crystal; symmetry; functional; volume [A^3/atom]
Co4Fe3Mn2B2; Cmmm; DFT (PBE); 10.3
PH3S; P-1; r²SCAN+rVV10; 14.5
Fe23Zr4Hf9; C2/m; DFT (r2SCAN); 14.9
TcVNaO5; C2/c; DFT (r2SCAN); 12.7
Pb3Gd5; P63/mcm; DFT (r2SCAN); 30.6
Na3TlBi2; I41/amd; DFT (r2SCAN); 28.2
MgTh2H6; I4/mmm; r²SCAN+rVV10; 12.0
HfCrScO5; Cmc21; DFT (PBE); 12.9